Calculated properties

4H-SiC (P63mc, No. 186), P–vacancy complex (PC–VC), C(k) and C(k) sites, total magnetization 0 μ_B (q = +3) and 1 μ_B (q = +2) by r2SCAN (remark: the pair isn't bound at some charges; such values missed their lab check) => full width at half maximum of the emission band at 0 K for electron capture at charge +3 0.38 eV
wurtzite AlN (P63mc), vacancy of Al next to a vacancy of N, net spin 1 μB at charge -1 and 0 μB at charge -2 by DD-r²SCAN (remark: such values missed their lab check) => full width at half maximum of the emission band at 0 K for electron capture at charge -1 0.59 eV
zinc-blende GaAs (F-43m), Ir on Ga's site, net spin 1 μB at charge +1 and 2 μB at charge 0 by HISS (remark: the spin is unsure; such values missed their lab check) => full width at half maximum of the emission band at 0 K for electron capture at charge +1 0.12 eV, PL band width W(0 K) for hole capture by the 0 state 0.12 eV
monoclinic ZrO2, N interstitial defect (N_i), μ_tot(q = 0) = 1 μB, μ_tot(q = -1) = 0 μB, q = 0 in a metastable atomic configuration by HISS (remark: one charge is never the lowest (negative U); such values missed their lab check) => full width at half maximum of the emission band at 0 K for electron capture at charge 0 0.59 eV